An O atom (bonded to 2 In and 2 Zn; 2.30 Å from the defect) at an O vacancy with one H 2.5 Å away (charge -1; as H on metal; the missing O was bonded to 2 In and 2 Zn; the metals nearest to the vacant site are In at 1.6 Å, In at 1.9 Å, In at 2.5 Å, Zn at 2.5 Å and Zn at 2.8 Å) in amorphous 5:1:6 indium-gallium-zinc oxide was studied in LAK on r²SCAN geometries (remark: such values missed their lab check; a learned potential made the glass; it may ionize in a larger cell; metals trap two of the electrons, and in HSE06 such forms are almost never as stable as charge +1; includes a lasting rearrangement of the glass), where its ¹⁷O quadrupole coupling C_Q (eQV_zz/h) equals 3.10 MHz.
Within r²SCAN+rVV10, the reaction As-Se + HCl → As-Cl + H-Se of one molecule with one As-Se bond in amorphous As2Se3 (at one 2.43 Å bond picked for a low transition state and for a low product, with the attacked As bonded to 3 Se, and the leaving Se to 2 As at an angle of 88° to the bond) (remark: not checked against measurements; a learned potential made the glass) is found to have an energy of the molecular precursor state relative to the gas-phase molecule plus the empty glass of -0.06 eV.
SiH3CH3* dissociation into CH3* + SiH3* on the silicon-terminated (210) surface of HfSi (b < c < a setting) was studied in RPBE//rev-vdW-DF2 (remark: not checked against measurements), where its reaction energy with each species adsorbed separately equals 0.77 eV.
the gas-phase ion-pair formation e⁻ + InH(NMe2) → InH⁻ + NMe2⁺ (rearranged) + e⁻ was studied in ωB97M-V//ωB97X-D3(BJ) (remark: not checked against measurements), where its thermochemical threshold at 0 K equals 6.54 eV.
Within r²SCAN, vacancy-mediated Hf diffusion in orthorhombic MoN (Pnma) (on Mo's site, paired with a vacancy of Mo, axes b < c < a) (remark: a structure wasn't relaxed in its final electronic state) is found to have a Bader charge on Hf at the saddle point of 2.09 e, a μ(Hf) at the transition state of 0 μ_B, a relaxation volume at the saddle point of 2.4 Å^3, a closest Hf-N contact in the saddle-point configuration of 2.16 Å and a closest Hf-Mo contact in the saddle-point configuration of 2.78 Å.
Within rev-vdW-DF2, the band of the O-H stretch of weakly hydrogen-bonded OH bonded to two Al (the higher in wavenumber of 2 such; one mode per cell) at the reacting site before the step O-H* + O-SiMe2(NMe2)* → (O)2SiMe2* + HNMe2 (earlier: SiMe2(NMe2)2 binds at O-H and loses NMe2 as HNMe2) on hydroxylated α-Al2O3(0001), with 15.3 bridging OH per nm² (1.4 nm² cell) (remark: such values missed their lab check in r2SCAN+rVV10) is found to have a ν̃_harm of 3756 cm-1.
Within r²SCAN, a Zn atom (bonded to 3 O; to 4 O without the defect; 3.40 Å from the defect) at an O vacancy (charge +2; the missing O was bonded to 2 In, 1 Ga and 1 Zn; nearest metals In at 1.9 Å, Ga at 2.0 Å, In at 2.6 Å, In at 2.9 Å and Zn at 3.2 Å) in amorphous 3:1:2 indium-gallium-zinc oxide (remark: such values missed their lab check; a learned potential made the glass; includes a lasting rearrangement of the glass) is found to have a ⁶⁷Zn quadrupolar coupling constant C_Q of 46.1 MHz and an electric-field-gradient (EFG) asymmetry η of 0.52.
Ce-doped antipolar orthorhombic Pbca HfO2 with 12.5% of the cation sites occupied by Ce (clamped to the polar phase's (001) plane at +2% biaxial strain, in its own lowest orientation, one quasi-random Hf28Ce4O64 cell) was studied in r²SCAN+rVV10, where its mean Bader net atomic charge on cerium equals 2.41 e, its mean Bader net atomic charge on hafnium equals 2.73 e and its mean Bader net atomic charge on oxygen equals -1.35 e.
Within r²SCAN on HSE06 geometries, the (Y_Hf + Mg_Hf) complex in ordered Hf0.5Zr0.5O2 (Pc) (polar orthorhombic phase, Hf and Zr in alternate (001) planes, charge 0, spin 1/2, about C1 symmetry, nucleus: O with 2 Zr at 2.09 to 2.10 Å, 1 O at 2.17 Å and 1 Hf at 2.63 Å, with the most spin) (remark: a lower, rearranged state exists) is found to have an e²qQ/h for ¹⁷O of -9.05 MHz and a spin density integrated over the atom's Voronoi cell of 0.573 electrons.
Within PBEsol on rescaled r²SCAN geometries, a P_i center in hexagonal TaSi2 (P6222) (under 1 bar each of PH3 and H2, if no compound forms) (remark: not checked against measurements) is found to have a log10 of the phosphorus solubility (atoms per host atom) at 100 °C of -51.6, a log10 of the phosphorus solubility (atoms per host atom) at 400 °C of -28.5 and a log10 of the phosphorus solubility (atoms per host atom) at 800 °C of -17.7.
Boron trapped by the titanium vacancy in hexagonal Ti5Si3 (P63/mcm) (the lowest of the inequivalent Ti sites, B next to 1 Si and 8 Ti, one Si atom moved from its own site to a site of Ti, including the vacancy's formation, B taken from α-rhombohedral B, removed Ti referred to the pure element) was studied in r²SCAN (remark: not checked against measurements; a site further from the vacancy may bind it more), where its dissolution energy neglecting zero-point vibrations equals 2.89 eV.
Within PBE0-D3(BJ)/SMD//B3LYP-D4, the splitting of the silicon model compound SiF3-SiH(SiH3)2 at the Si-Si bond by the OH⁻ anion in water (3 further explicit waters, etchant at 1 mol/L, associative path) (remark: this method missed its lab check) is found to have a G_rel of the 1st intermediate (adduct, T = 25 °C, referenced to separated reactants) of -67.7 kJ/mol, a free energy of the Si–Si cleavage transition state TS2 at 25 °C relative to the reactants at infinite separation of -16.3 kJ/mol, a ΔG of the second intermediate vs. separated reactants (bond broken, new group bound to the center, 25 °C) of -36.4 kJ/mol, a ΔG(INT3) vs. separated reactants (bond broken, new group on the center, 25 °C) of -22.8 kJ/mol and a Gibbs free energy change from the separated reactants to the product complex at 25 °C of -146.2 kJ/mol.
Within r²SCAN ΔSCF, the (As_Si + Al_Si) complex in 4H-SiC (4H polytype, charge 0, on the Si site with 4 C at 1.89 to 1.90 Å and the Si site with 4 C at 1.88 to 1.89 Å, atom: As with 4 C at 1.89 to 1.93 Å, part of the defect) (remark: such values missed their lab check) is found to have an As 3d core-level binding energy shift relative to substitutional As on the Si site in charge state +1 of -0.48 eV, an initial-state contribution to the As 3d core-level shift relative to substitutional As on the Si site in charge state +1 of -0.48 eV and a core-hole screening contribution to the As 3d binding-energy shift with respect to substitutional As_Si with charge +1 of 0.00 eV.
Within HSE06 on r²SCAN geometries, an O atom (neighbours Ga at 1.88 Å (which has 4 O), Ga at 1.92 Å (4 O), In at 2.25 Å (5 O); H at 2.25 Å; 2.25 Å from the defect) at interstitial H (charge -1; as H on metal; nearest metals Ga at 1.7 Å, In at 1.8 Å, Ga at 2.3 Å, In at 2.8 Å and Ga at 3.6 Å) in amorphous In-Ga mixed oxide with a molar In-to-Ga ratio of 1:5 (remark: such values missed their lab check; a learned potential made the glass; usually not the lowest form at this charge) is found to have a ¹⁷O quadrupole coupling C_Q (eQV_zz/h) of 6.69 MHz and an electric-field-gradient (EFG) asymmetry η of 0.13.
The reaction NH2* + H* → NH3(g) (recombinative desorption) at two neighbouring top atoms (Ga-NH2 and Ga-H) on otherwise H-covered Al0.5Ga0.5N(0001) (H on three top atoms in four, 1.02 nm² cell) was studied in r²SCAN+rVV10 (remark: one random arrangement of the alloy; the surface rearranged as it relaxed; charges from the smooth valence density), where its Bader charge Q_B (reacting H, TS) equals 0.12 e and its Bader charge Q_B (reacting N, TS) equals -1.29 e.
Within DFT-LDA, wurtzite-structure GaN containing 16.7 at.% calcium and 8.33 at.% niobium relative to total cations (stress-free, one quasi-random Ga36Ca8Nb4N48 cell, uniform polarization reversal through the layered hexagonal structure) (remark: not checked against measurements) is found to have a polarization switching barrier of 297.3 meV per formula unit, an energy of the switched state relative to the initial state, with the dopant sites unchanged of 16.3 meV per formula unit and a P_s = ΔP/2 along the c axis of 124.9 μC cm⁻².